DFT-r2SCAN run on rhombohedral Mg2PtZn3 (space group R-3m, No. 166), (10-11) slab, PtZn2 termination above Mg finished: electron work function = 4.67 eV